First-principles data

Crystal  Case  Method  Shortest central atom–ligand distance d(Co–C) [Å]  Maximum Co–C distance (central atom to ligand) [Å]  C4H6-Co-MeCp angle [degrees]
gaseous Co(MeCp)(C4H6)  name: (butadiene)(methylcyclopentadienyl)cobalt  ωB97X-D3(BJ)  1.963  2.103  174